Simulation summary

Formula; Space group; Case; Method; Energy difference ΔE with respect to the unstrained lattice [meV atom⁻¹]; Uniaxial stress σ (positive in tension) [GPa]
tetragonal CoCuAl2; P4/mmm; +1.5% uniaxial strain along [001]; MACE-MPA-0 (machine-learned potential); 0.761; 1.273